Relaxed structures from a DFT study of Bi at the Σ11 (332)[1-10] symmetric tilt grain boundary in bcc Mo

They can include metastable forms and reference structures, such as a clean host or a free molecule. Learned potentials proposed many of the starting structures, and made any amorphous part.

A periodic cell (BiMo151), relaxed in r2SCAN with the first 24 atoms held:
152
Lattice="8.9117 5.225 0 -8.9117 5.225 0 0 0 25.9668" pbc="T T T"
Mo 0 1.098 0.653
Mo -4.456 6.323 0.653
Mo 0 6.323 0.653
Mo 4.456 6.323 0.653
Mo -6.684 4.911 0.96
Mo -2.228 4.911 0.96
Mo 2.228 4.911 0.96
Mo 6.684 4.911 0.96
Mo -4.456 3.46 1.868
Mo 0 3.46 1.868
Mo 4.456 3.46 1.868
Mo 0 8.685 1.868
Mo 0 0.848 24.099
Mo -4.456 6.073 24.099
Mo 0 6.073 24.099
Mo 4.456 6.073 24.099
Mo -2.228 2.299 25.007
Mo 2.228 2.299 25.007
Mo -2.228 7.524 25.007
Mo 2.228 7.524 25.007
Mo -4.456 3.711 25.314
Mo 0 3.711 25.314
Mo 4.456 3.711 25.314
Mo 0 8.936 25.314
Mo -2.229 2.028 2.447
Mo 2.227 2.028 2.448
Mo -2.229 7.25 2.448
Mo 2.227 7.252 2.451
Mo 0.001 0.584 3.143
Mo -4.456 5.808 3.143
Mo 0.001 5.809 3.144
Mo 4.455 5.808 3.143
Mo -6.683 4.398 3.775
Mo -2.227 4.397 3.778
Mo 2.227 4.397 3.776
Mo 6.685 4.398 3.776
Mo -4.454 2.965 4.485
Mo -0.003 2.965 4.484
Mo 4.459 2.966 4.486
Mo -0.005 8.191 4.486
Mo -2.226 1.538 5.128
Mo 2.229 1.543 5.131
Mo -2.226 6.765 5.131
Mo 2.232 6.768 5.131
Mo 0.003 0.112 5.807
Mo -4.458 5.336 5.807
Mo 0.003 5.336 5.809
Mo 4.456 5.337 5.807
Mo -2.225 3.911 6.483
Mo 2.225 3.907 6.474
Mo -2.226 9.132 6.486
Mo 2.232 9.13 6.473
Mo -0.003 2.483 7.149
Mo -4.457 7.706 7.144
Mo 0.009 7.705 7.142
Mo 4.466 7.709 7.15
Mo -6.682 6.275 7.833
Mo -2.227 6.27 7.823
Mo 2.231 6.274 7.833
Mo 6.687 6.276 7.83
Mo -4.461 4.852 8.475
Mo 0.013 4.852 8.477
Mo 4.446 4.856 8.46
Mo 0.018 10.08 8.46
Mo -2.224 8.655 9.149
Mo -2.223 3.431 9.184
Mo 2.213 3.407 9.176
Mo 2.252 8.632 9.175
Mo -0.003 2.018 9.823
Mo -4.458 7.229 9.789
Mo 0.009 7.229 9.787
Mo 4.467 7.242 9.821
Mo -6.694 5.78 10.526
Mo -2.224 5.774 10.502
Mo 2.247 5.78 10.527
Mo 6.688 5.795 10.485
Mo 4.397 4.368 11.046
Mo 0.068 9.593 11.046
Mo -4.445 4.36 11.094
Mo -0.002 4.36 11.094
Mo -2.225 2.927 12.037
Mo 2.188 2.871 12.03
Mo 2.274 8.098 12.023
Mo -0.041 1.5 12.329
Mo -4.539 6.707 12.336
Mo 0.088 6.708 12.335
Mo 4.502 6.726 12.328
Bi -2.225 8.258 12.269
Mo -4.471 4.155 13.63
Mo 0.017 4.157 13.63
Mo 4.409 4.167 13.656
Mo 0.052 9.39 13.659
Mo -2.228 5.527 14.015
Mo -6.693 5.581 13.987
Mo 2.241 5.581 13.99
Mo 6.686 5.624 14.084
Mo 0.016 1.807 14.852
Mo -4.449 7.007 14.887
Mo -0.006 7.006 14.887
Mo 4.443 7.03 14.852
Mo -2.226 3.235 15.438
Mo 2.23 3.214 15.462
Mo -2.226 8.449 15.507
Mo 2.23 8.437 15.461
Mo -4.464 4.653 16.151
Mo 0.01 4.653 16.151
Mo 4.444 4.659 16.161
Mo 0.014 9.884 16.161
Mo -6.682 6.067 16.79
Mo -2.228 6.058 16.798
Mo 2.226 6.068 16.791
Mo 6.684 6.072 16.782
Mo -0.001 2.272 17.487
Mo -4.459 7.493 17.5
Mo 0.007 7.492 17.5
Mo 4.461 7.498 17.487
Mo -2.228 3.693 18.139
Mo 2.226 3.693 18.148
Mo -2.228 8.916 18.133
Mo 2.229 8.917 18.148
Mo -4.456 5.117 18.82
Mo 0.001 5.116 18.819
Mo 4.457 5.122 18.819
Mo 0.002 10.346 18.819
Mo -2.227 1.318 19.49
Mo 2.227 1.319 19.49
Mo -2.228 6.54 19.493
Mo 2.23 6.543 19.49
Mo -4.454 2.742 20.16
Mo -0.002 2.742 20.16
Mo 4.457 2.743 20.159
Mo -0.003 7.968 20.16
Mo -6.684 4.169 20.837
Mo -2.227 4.17 20.837
Mo 2.228 4.168 20.837
Mo 6.685 4.17 20.839
Mo 0 0.365 21.483
Mo -4.458 5.59 21.483
Mo 0 5.59 21.484
Mo 4.453 5.59 21.483
Mo -2.228 1.796 22.19
Mo 2.228 1.796 22.19
Mo -2.228 7.02 22.192
Mo 2.229 7.021 22.19
Mo -4.456 3.203 22.824
Mo -0.001 3.203 22.824
Mo 4.454 3.202 22.825
Mo 0 8.427 22.826
Mo -6.685 4.647 23.521
Mo -2.229 4.648 23.52
Mo 2.228 4.647 23.52
Mo 6.683 4.648 23.517

A periodic cell (BiMo151), relaxed in r2SCAN with the first 24 atoms held:
152
Lattice="8.9117 5.225 0 -8.9117 5.225 0 0 0 25.9668" pbc="T T T"
Mo 0 1.098 0.653
Mo -4.456 6.323 0.653
Mo 0 6.323 0.653
Mo 4.456 6.323 0.653
Mo -6.684 4.911 0.96
Mo -2.228 4.911 0.96
Mo 2.228 4.911 0.96
Mo 6.684 4.911 0.96
Mo -4.456 3.46 1.868
Mo 0 3.46 1.868
Mo 4.456 3.46 1.868
Mo 0 8.685 1.868
Mo 0 0.848 24.099
Mo -4.456 6.073 24.099
Mo 0 6.073 24.099
Mo 4.456 6.073 24.099
Mo -2.228 2.299 25.007
Mo 2.228 2.299 25.007
Mo -2.228 7.524 25.007
Mo 2.228 7.524 25.007
Mo -4.456 3.711 25.314
Mo 0 3.711 25.314
Mo 4.456 3.711 25.314
Mo 0 8.936 25.314
Mo -2.229 2.016 2.448
Mo 2.227 2.015 2.447
Mo -2.228 7.241 2.438
Mo 2.227 7.242 2.445
Mo -0.002 0.573 3.146
Mo -4.453 5.798 3.149
Mo 4.456 5.797 3.146
Mo -0.004 5.798 3.15
Mo -6.684 4.381 3.777
Mo -2.228 4.38 3.781
Mo 2.23 4.381 3.777
Mo 6.684 4.376 3.777
Mo -4.457 2.948 4.485
Mo -0.003 2.947 4.486
Mo 4.457 2.944 4.484
Mo -0.003 8.17 4.483
Mo -2.226 1.518 5.14
Mo 2.225 1.517 5.131
Mo -2.227 6.738 5.143
Mo 2.233 6.742 5.13
Mo -0.005 0.087 5.807
Mo -4.458 5.306 5.808
Mo 0.005 5.308 5.808
Mo 4.462 5.312 5.807
Mo -2.228 3.874 6.483
Mo 2.224 3.876 6.483
Mo -2.226 9.101 6.486
Mo 2.23 9.1 6.483
Mo -4.46 7.675 7.131
Mo 0.008 7.676 7.132
Mo 4.455 7.668 7.149
Mo 0.003 2.444 7.151
Mo -6.701 6.225 7.824
Mo -2.228 6.242 7.822
Mo 2.247 6.225 7.824
Mo 6.685 6.245 7.839
Mo -4.457 4.815 8.459
Mo 0.001 4.815 8.459
Mo 4.466 4.82 8.476
Mo -0.006 10.048 8.477
Mo -2.227 3.34 9.194
Mo 2.248 3.353 9.161
Mo -2.226 8.614 9.173
Mo 2.213 8.58 9.16
Mo -0.006 1.951 9.815
Mo -4.519 7.204 9.767
Mo 0.065 7.206 9.77
Mo 4.465 7.176 9.815
Mo -6.71 5.722 10.534
Mo 2.258 5.724 10.528
Mo 6.685 5.712 10.595
Bi -2.225 5.753 10.834
Mo 4.468 4.28 11.044
Mo -0.008 9.504 11.044
Mo -4.578 4.244 11.059
Mo 0.129 4.243 11.059
Mo 2.239 2.876 12.083
Mo 2.226 8.099 12.096
Mo 0.013 1.454 12.321
Mo -4.485 6.704 12.332
Mo 0.034 6.704 12.333
Mo 4.445 6.679 12.322
Mo -2.223 2.813 12.637
Mo -2.223 8.131 12.746
Mo -4.408 4.201 13.621
Mo -0.041 4.202 13.621
Mo 4.462 4.221 13.598
Mo 0.004 9.445 13.598
Mo -6.669 5.615 14.027
Mo 2.221 5.612 14.027
Mo 6.687 5.694 14.063
Mo -2.224 5.679 14.159
Mo 0.023 1.854 14.833
Mo -4.481 7.083 14.839
Mo 0.031 7.082 14.838
Mo 4.439 7.081 14.834
Mo 2.224 3.267 15.434
Mo 2.239 8.492 15.435
Mo -2.225 3.253 15.485
Mo -2.223 8.499 15.469
Mo 4.459 4.702 16.15
Mo -4.459 4.696 16.162
Mo 0.011 4.694 16.161
Mo 0.006 9.926 16.15
Mo -6.683 6.106 16.798
Mo -2.225 6.107 16.787
Mo 2.231 6.106 16.797
Mo 6.687 6.109 16.793
Mo 0.008 2.309 17.488
Mo -4.457 7.539 17.487
Mo 0.009 7.538 17.486
Mo 4.454 7.534 17.488
Mo 2.232 3.731 18.142
Mo 2.23 8.955 18.142
Mo -2.226 3.723 18.155
Mo -2.226 8.949 18.151
Mo -4.449 5.152 18.82
Mo -0.002 5.152 18.821
Mo 4.461 5.151 18.82
Mo 0.001 10.376 18.821
Mo 2.228 1.347 19.49
Mo -2.226 1.351 19.493
Mo -2.226 6.578 19.497
Mo 2.229 6.572 19.491
Mo -4.46 2.765 20.159
Mo 0.005 2.766 20.158
Mo 4.452 2.766 20.159
Mo 0.006 7.992 20.158
Mo -6.682 4.191 20.834
Mo -2.227 4.192 20.842
Mo 2.23 4.191 20.834
Mo 6.684 4.194 20.839
Mo -0.001 0.382 21.484
Mo -4.457 5.607 21.485
Mo 0 5.606 21.485
Mo 4.456 5.608 21.483
Mo -2.227 1.813 22.19
Mo 2.229 1.81 22.191
Mo -2.227 7.037 22.188
Mo 2.228 7.035 22.191
Mo -4.458 3.213 22.825
Mo 0.002 3.213 22.824
Mo 4.455 3.213 22.823
Mo 0.001 8.438 22.823
Mo -6.684 4.655 23.52
Mo -2.229 4.655 23.52
Mo 2.228 4.655 23.52
Mo 6.683 4.656 23.52

A periodic cell (BiMo151), relaxed in r2SCAN with the first 24 atoms held:
152
Lattice="8.9117 5.225 0 -8.9117 5.225 0 0 0 25.9668" pbc="T T T"
Mo 0 1.098 0.653
Mo -4.456 6.323 0.653
Mo 0 6.323 0.653
Mo 4.456 6.323 0.653
Mo -6.684 4.911 0.96
Mo -2.228 4.911 0.96
Mo 2.228 4.911 0.96
Mo 6.684 4.911 0.96
Mo -4.456 3.46 1.868
Mo 0 3.46 1.868
Mo 4.456 3.46 1.868
Mo 0 8.685 1.868
Mo 0 0.848 24.099
Mo -4.456 6.073 24.099
Mo 0 6.073 24.099
Mo 4.456 6.073 24.099
Mo -2.228 2.299 25.007
Mo 2.228 2.299 25.007
Mo -2.228 7.524 25.007
Mo 2.228 7.524 25.007
Mo -4.456 3.711 25.314
Mo 0 3.711 25.314
Mo 4.456 3.711 25.314
Mo 0 8.936 25.314
Mo -2.228 2.033 2.445
Mo 2.226 2.032 2.441
Mo -2.228 7.256 2.44
Mo 2.227 7.258 2.446
Mo 0.001 0.592 3.141
Mo -4.456 5.814 3.14
Mo 0 5.815 3.142
Mo 4.456 5.817 3.139
Mo -6.685 4.409 3.771
Mo -2.226 4.409 3.772
Mo 2.226 4.41 3.774
Mo 6.686 4.41 3.775
Mo -4.455 2.977 4.481
Mo 0 2.976 4.479
Mo 4.456 2.979 4.469
Mo -0.001 8.202 4.479
Mo -2.226 1.557 5.125
Mo 2.232 1.559 5.129
Mo -2.227 6.783 5.127
Mo 2.231 6.781 5.125
Mo 0.003 0.129 5.806
Mo -4.456 5.351 5.8
Mo 0.001 5.354 5.807
Mo 4.456 5.35 5.804
Mo -6.686 3.929 6.468
Mo -2.22 3.93 6.47
Mo 2.227 3.928 6.471
Mo 6.689 3.929 6.473
Mo 0.004 2.503 7.144
Mo -4.451 7.734 7.133
Mo 0.002 7.728 7.142
Mo 4.46 7.724 7.144
Mo -6.686 6.299 7.821
Mo -2.222 6.298 7.82
Mo 2.232 6.308 7.818
Mo 6.686 6.307 7.815
Mo -4.452 4.872 8.438
Mo -0.003 4.884 8.478
Mo 4.46 4.875 8.472
Mo 0.013 10.107 8.478
Mo -2.216 3.445 9.161
Mo 2.221 3.466 9.166
Mo -2.211 8.69 9.166
Mo 2.224 8.669 9.159
Mo -4.452 7.276 9.709
Mo -0.006 2.036 9.811
Mo 4.462 7.242 9.804
Mo 0.013 7.261 9.811
Mo -6.67 5.833 10.505
Mo -2.229 5.83 10.503
Mo 2.227 5.838 10.508
Mo 6.695 5.837 10.505
Mo -4.454 4.298 11.034
Mo -0.016 4.413 11.105
Mo 4.463 4.432 11.127
Mo 0.028 9.638 11.102
Mo 2.109 3.063 11.934
Mo -2.102 8.291 11.938
Mo -2.215 2.95 11.992
Mo 2.224 8.172 11.987
Mo -0.003 1.547 12.339
Mo 0.009 6.774 12.338
Mo 4.461 6.769 12.331
Bi -4.448 6.72 12.382
Mo -0.006 4.131 13.639
Mo 0.009 9.357 13.638
Mo -4.457 4.087 13.658
Mo 4.453 4.119 13.659
Mo -6.739 5.507 14.021
Mo -2.168 5.507 14.023
Mo 2.251 5.521 13.954
Mo 6.665 5.521 13.953
Mo -0.007 1.752 14.878
Mo 0.008 6.978 14.876
Mo 4.458 6.969 14.866
Mo -4.455 6.954 15.027
Mo -2.229 3.177 15.455
Mo 2.218 3.175 15.457
Mo -2.215 8.402 15.454
Mo 2.232 8.404 15.455
Mo -4.454 4.605 16.183
Mo 0.009 4.623 16.154
Mo 4.457 4.624 16.153
Mo -0.007 9.848 16.154
Mo -6.696 6.023 16.805
Mo -2.214 6.021 16.805
Mo 2.233 6.032 16.785
Mo 6.68 6.032 16.787
Mo -0.001 2.242 17.495
Mo -4.454 7.477 17.535
Mo 0.003 7.467 17.495
Mo 4.457 7.463 17.494
Mo -2.223 3.663 18.146
Mo 2.225 3.665 18.145
Mo -2.225 8.89 18.144
Mo 2.223 8.887 18.146
Mo -4.455 5.089 18.831
Mo 0.004 5.093 18.824
Mo 4.457 5.098 18.821
Mo -0.001 10.319 18.825
Mo -6.687 6.521 19.497
Mo -2.224 6.521 19.497
Mo 2.228 6.519 19.491
Mo 6.685 6.521 19.49
Mo -4.455 2.724 20.164
Mo 0 2.725 20.164
Mo 4.455 2.725 20.172
Mo 0 7.949 20.163
Mo -6.685 4.151 20.84
Mo -2.226 4.153 20.841
Mo 2.228 4.155 20.842
Mo 6.685 4.155 20.841
Mo -0.003 0.353 21.487
Mo -4.456 5.576 21.488
Mo 0.001 5.578 21.487
Mo 4.455 5.58 21.486
Mo -2.227 1.786 22.192
Mo 2.227 1.784 22.193
Mo -2.225 7.01 22.194
Mo 2.228 7.011 22.192
Mo -4.456 3.195 22.825
Mo 0 3.196 22.825
Mo 4.456 3.196 22.825
Mo 0 8.421 22.825
Mo -6.685 4.641 23.521
Mo -2.227 4.641 23.521
Mo 2.227 4.641 23.521
Mo 6.683 4.641 23.522

A periodic cell (BiMo151), relaxed in r2SCAN with the first 24 atoms held:
152
Lattice="8.9117 5.225 0 -8.9117 5.225 0 0 0 25.9668" pbc="T T T"
Mo 0 1.098 0.653
Mo -4.456 6.323 0.653
Mo 0 6.323 0.653
Mo 4.456 6.323 0.653
Mo -6.684 4.911 0.96
Mo -2.228 4.911 0.96
Mo 2.228 4.911 0.96
Mo 6.684 4.911 0.96
Mo -4.456 3.46 1.868
Mo 0 3.46 1.868
Mo 4.456 3.46 1.868
Mo 0 8.685 1.868
Mo 0 0.848 24.099
Mo -4.456 6.073 24.099
Mo 0 6.073 24.099
Mo 4.456 6.073 24.099
Mo -2.228 2.299 25.007
Mo 2.228 2.299 25.007
Mo -2.228 7.524 25.007
Mo 2.228 7.524 25.007
Mo -4.456 3.711 25.314
Mo 0 3.711 25.314
Mo 4.456 3.711 25.314
Mo 0 8.936 25.314
Mo -2.227 2.021 2.447
Mo 2.226 2.017 2.44
Mo -2.228 7.242 2.443
Mo 2.226 7.244 2.446
Mo 0 0.573 3.143
Mo -4.455 5.798 3.143
Mo 0 5.797 3.143
Mo 4.457 5.8 3.138
Mo -6.684 4.383 3.775
Mo -2.227 4.383 3.775
Mo 2.231 4.386 3.778
Mo 6.683 4.385 3.776
Mo -4.458 2.945 4.482
Mo 0.002 2.948 4.483
Mo 4.454 2.947 4.479
Mo -0.002 8.173 4.485
Mo -2.222 1.517 5.131
Mo 2.223 1.52 5.128
Mo -2.219 6.746 5.13
Mo 2.225 6.742 5.13
Mo -0.004 0.084 5.805
Mo -4.455 5.304 5.803
Mo 0.004 5.31 5.808
Mo 4.458 5.314 5.8
Mo -2.226 3.886 6.475
Mo 2.222 3.879 6.479
Mo -2.222 9.102 6.48
Mo 2.229 9.111 6.477
Mo -4.455 7.663 7.11
Mo 4.457 7.669 7.143
Mo 0.007 2.453 7.158
Mo -0.002 7.68 7.158
Mo -6.704 6.233 7.813
Mo -2.208 6.234 7.815
Mo 2.217 6.257 7.829
Mo 6.697 6.256 7.83
Mo 4.457 4.838 8.376
Mo -4.453 4.785 8.459
Mo -0.004 4.817 8.48
Mo 0.006 10.041 8.48
Mo -2.218 3.39 9.176
Mo 2.229 3.385 9.182
Mo -2.225 8.607 9.181
Mo 2.224 8.616 9.178
Mo -4.458 7.056 9.684
Mo 0.016 1.973 9.816
Mo -0.012 7.198 9.818
Mo 4.458 7.216 9.832
Mo 2.167 5.813 10.541
Mo 6.749 5.815 10.539
Mo -6.695 5.73 10.557
Mo -2.213 5.732 10.563
Bi 4.46 4.186 11.063
Mo -4.454 4.29 11.058
Mo -0.007 4.287 11.072
Mo 0.01 9.513 11.07
Mo -2.238 2.885 12.116
Mo 2.25 8.105 12.125
Mo -0.009 1.458 12.33
Mo -4.452 6.668 12.285
Mo 0.013 6.681 12.328
Mo 4.458 6.727 12.349
Mo 2.164 2.801 12.65
Mo -2.154 8.028 12.656
Mo -4.45 4.229 13.605
Mo 0.023 4.205 13.619
Mo -0.01 9.431 13.616
Mo 4.463 4.19 13.714
Mo -6.683 5.622 14.052
Mo -2.217 5.619 14.051
Mo 2.226 5.661 14.086
Mo 6.699 5.663 14.083
Mo 0.004 1.852 14.844
Mo -4.45 7.067 14.841
Mo 0.007 7.077 14.841
Mo 4.46 7.093 14.835
Mo 2.237 3.247 15.482
Mo -2.222 3.263 15.452
Mo -2.224 8.471 15.482
Mo 2.231 8.489 15.452
Mo -4.451 4.701 16.148
Mo 0.004 4.696 16.161
Mo 4.461 4.704 16.195
Mo 0.006 9.921 16.16
Mo -6.68 6.101 16.8
Mo -2.223 6.101 16.799
Mo 2.232 6.108 16.801
Mo 6.687 6.108 16.8
Mo 0.006 2.307 17.496
Mo -4.45 7.529 17.499
Mo 0.004 7.531 17.495
Mo 4.46 7.536 17.491
Mo -2.224 3.726 18.148
Mo 2.232 8.95 18.148
Mo 2.23 3.726 18.155
Mo -2.222 8.951 18.155
Mo -4.451 5.146 18.824
Mo 0.003 5.148 18.826
Mo 4.459 5.152 18.834
Mo 0.004 10.373 18.825
Mo -2.226 1.35 19.496
Mo 2.23 1.344 19.497
Mo -2.225 6.569 19.497
Mo 2.23 6.575 19.497
Mo -4.454 2.77 20.162
Mo -0.002 2.764 20.162
Mo 4.458 2.762 20.164
Mo 0.005 7.99 20.163
Mo -6.682 4.191 20.841
Mo -2.227 4.192 20.841
Mo 2.229 4.19 20.842
Mo 6.687 4.19 20.842
Mo 0 0.381 21.486
Mo -4.456 5.606 21.485
Mo 0 5.607 21.486
Mo 4.456 5.607 21.488
Mo -2.227 1.809 22.191
Mo 2.228 1.81 22.192
Mo -2.226 7.036 22.192
Mo 2.23 7.035 22.192
Mo -4.456 3.213 22.826
Mo 0 3.212 22.825
Mo 4.456 3.212 22.827
Mo 0.001 8.437 22.826
Mo -6.684 4.656 23.52
Mo -2.228 4.655 23.52
Mo 2.227 4.655 23.522
Mo 6.683 4.655 23.522

A periodic cell (BiMo151), relaxed in r2SCAN with the first 24 atoms held:
152
Lattice="8.9117 5.225 0 -8.9117 5.225 0 0 0 25.9668" pbc="T T T"
Mo 0 1.098 0.653
Mo -4.456 6.323 0.653
Mo 0 6.323 0.653
Mo 4.456 6.323 0.653
Mo -6.684 4.911 0.96
Mo -2.228 4.911 0.96
Mo 2.228 4.911 0.96
Mo 6.684 4.911 0.96
Mo -4.456 3.46 1.868
Mo 0 3.46 1.868
Mo 4.456 3.46 1.868
Mo 0 8.685 1.868
Mo 0 0.848 24.099
Mo -4.456 6.073 24.099
Mo 0 6.073 24.099
Mo 4.456 6.073 24.099
Mo -2.228 2.299 25.007
Mo 2.228 2.299 25.007
Mo -2.228 7.524 25.007
Mo 2.228 7.524 25.007
Mo -4.456 3.711 25.314
Mo 0 3.711 25.314
Mo 4.456 3.711 25.314
Mo 0 8.936 25.314
Mo 2.228 2.021 2.447
Mo 2.228 7.246 2.448
Mo -2.229 2.017 2.453
Mo -2.229 7.247 2.451
Mo 0.002 0.576 3.148
Mo -4.459 5.802 3.145
Mo 0.003 5.803 3.145
Mo 4.454 5.801 3.148
Mo -6.682 4.386 3.777
Mo -2.227 4.389 3.783
Mo 2.227 4.386 3.778
Mo 6.685 4.387 3.788
Mo -4.452 2.956 4.489
Mo -0.004 2.956 4.487
Mo 4.455 2.952 4.482
Mo 0 8.176 4.483
Mo -2.226 1.524 5.131
Mo 2.236 1.526 5.143
Mo -2.227 6.745 5.128
Mo 2.225 6.752 5.144
Mo 0.005 0.101 5.8
Mo -4.463 5.316 5.811
Mo 0.008 5.317 5.812
Mo 4.453 5.324 5.799
Mo -2.226 3.886 6.491
Mo 2.22 3.882 6.474
Mo -2.228 9.115 6.472
Mo 2.236 9.106 6.476
Mo -4.452 7.689 7.149
Mo 0 7.69 7.147
Mo -0.003 2.467 7.153
Mo 4.465 7.692 7.154
Mo -6.706 6.239 7.825
Mo -2.229 6.206 7.824
Mo 2.254 6.237 7.825
Mo 6.686 6.263 7.836
Mo -4.472 4.816 8.479
Mo 0.018 4.817 8.48
Mo 4.403 4.858 8.468
Mo 0.056 10.085 8.469
Mo -2.225 3.403 9.198
Mo 2.206 3.377 9.19
Mo 2.255 8.603 9.189
Bi -2.226 8.589 9.432
Mo 0.009 1.998 9.833
Mo -4.583 7.141 9.81
Mo 0.131 7.14 9.807
Mo 4.451 7.222 9.833
Mo -6.691 5.74 10.584
Mo -2.227 5.707 10.555
Mo 2.238 5.74 10.585
Mo 6.687 5.891 10.629
Mo -4.458 4.291 11.1
Mo 0.007 4.29 11.097
Mo 4.45 4.33 11.085
Mo 0.011 9.554 11.084
Mo -2.224 2.925 12.07
Mo 2.234 2.868 12.115
Mo 2.226 8.089 12.117
Mo -4.424 6.696 12.312
Mo -0.035 6.696 12.312
Mo 0.01 1.485 12.353
Mo 4.45 6.709 12.351
Mo -2.226 8.088 12.738
Mo -4.469 4.177 13.636
Mo 0.016 4.179 13.634
Mo 4.469 4.183 13.62
Mo -0.012 9.41 13.617
Mo -6.675 5.599 14.012
Mo -2.227 5.587 14.045
Mo 2.223 5.599 14.006
Mo 6.686 5.676 14.046
Mo 0.014 1.831 14.848
Mo -4.47 7.047 14.828
Mo 0.017 7.047 14.828
Mo 4.446 7.056 14.848
Mo -2.227 3.245 15.45
Mo 2.238 3.243 15.45
Mo -2.225 8.456 15.46
Mo 2.22 8.468 15.45
Mo -4.454 4.68 16.15
Mo 0.004 4.68 16.148
Mo 0.003 9.905 16.15
Mo 4.456 4.681 16.151
Mo -6.681 6.089 16.79
Mo -2.227 6.086 16.783
Mo 2.227 6.089 16.79
Mo 6.685 6.089 16.79
Mo 0.005 2.292 17.484
Mo -4.451 7.518 17.485
Mo 0 7.517 17.484
Mo 4.455 7.517 17.485
Mo -2.227 3.711 18.143
Mo 2.231 3.714 18.14
Mo -2.227 8.937 18.146
Mo 2.228 8.939 18.14
Mo -4.452 5.136 18.814
Mo -0.001 5.136 18.814
Mo 4.457 5.136 18.818
Mo 0.002 10.362 18.818
Mo -2.228 1.34 19.486
Mo 2.228 1.335 19.485
Mo -2.226 6.559 19.489
Mo 2.229 6.56 19.485
Mo -4.456 2.756 20.157
Mo 0.001 2.756 20.156
Mo 4.453 2.754 20.154
Mo 0.003 7.979 20.154
Mo -6.683 4.181 20.833
Mo -2.228 4.184 20.837
Mo 2.229 4.182 20.834
Mo 6.685 4.181 20.832
Mo -0.002 0.375 21.48
Mo -4.457 5.601 21.48
Mo -0.001 5.6 21.48
Mo 4.455 5.6 21.48
Mo -2.227 1.804 22.188
Mo 2.228 1.803 22.188
Mo -2.227 7.032 22.187
Mo 2.229 7.029 22.189
Mo -4.457 3.209 22.822
Mo 0 3.208 22.822
Mo 4.456 3.209 22.823
Mo -0.001 8.434 22.823
Mo -6.685 4.653 23.517
Mo -2.229 4.652 23.517
Mo 2.227 4.651 23.517
Mo 6.682 4.653 23.521
